Simulation summary

Compound  Theory  Stretched C-O bond length in the TS geometry (bond breaking) [angstrom]  Imaginary frequency of the transition state (magnitude, rigid slab) [1/cm]  q_Bader(ads) at the TS [e]  Zero-point energy correction to the forward activation energy [eV]
the reaction CCCHO* → CHCC* + O* on Rh(100)  rev-vdW-DF2  2.13  341  -1.08  -0.08